First-principles data

* rock-salt BaTe [Fm-3m]: PET-OMat-S+D3(BJ) (machine-learned potential) bulk elastic modulus 31 GPa; vs measured: bulk modulus 30.5 GPa (NaCl type, mean cation polyhedral modulus, equals crystal's by symmetry)
* Ca2SnTiO6 [Pmm2]: DFT-PBE bulk elastic modulus 93 GPa
* C5SiN8 [R-3m]: MACE-MPA-0+D3(BJ) (machine-learned potential) bulk elastic modulus 306 GPa
* SnSi2 [P-3m1]: DFT-PBE bulk elastic modulus 63 GPa
* Hf3Ge3N8 [R-3m]: PET-OMAD-S (machine-learned potential) bulk elastic modulus 216 GPa
* Sn3SeTe2 [P-3m1], keeping the Pb3SeTe2 lattice: DFT-PBEsol bulk elastic modulus 35 GPa
* ordered Mg0.25Cd0.5Hg0.25Se [Pmm2]: MACE-MPA-0 (machine-learned potential) bulk elastic modulus 40 GPa
* cubic lithium cesium molybdate: AM05 bulk elastic modulus 36 GPa
* rock-salt niobium(IV) carbide [Fm-3m], keeping the NbN lattice: DFT-r2SCAN bulk elastic modulus 379 GPa; vs measured: unstrained NbC (Fm-3m): bulk modulus 320 GPa (298 K, isothermal)
* zinc-blende gallium(III) arsenide: DFT-r2SCAN bulk elastic modulus 73 GPa; vs measured: bulk modulus 75 GPa (cubic)
* layered lithium cobaltate: DFT (LDA) bulk elastic modulus 173 GPa; vs measured: bulk modulus 149.2 GPa
* ordered Hg0.25Zn0.75S0.875Se0.125 [P3m1]: Stillinger-Weber (force field) bulk elastic modulus 83 GPa
* Ca2ScNbO6 [Pmm2]: DFT-PBEsol bulk elastic modulus 110 GPa
* Gd2Co2AlAs [P4mm]: PET-OMat-S (machine-learned potential) bulk elastic modulus 54 GPa
* In3GaSe4 [P3m1]: MACE-MPA-0+D3(BJ) (machine-learned potential) bulk elastic modulus 28 GPa
* In2GeHfO7 [Cm]: MACE-MPA-0 (machine-learned potential) bulk elastic modulus 111 GPa